Simulation summary

* sodium aluminum dioxide (No. 122): HSE06 calculated band gap 5.89 eV